Calculated properties

monoclinic Li2LaBiS4 (space group P2/m) / r²SCAN / mean distance from S to its 6 nearest neighbours 2.821 Å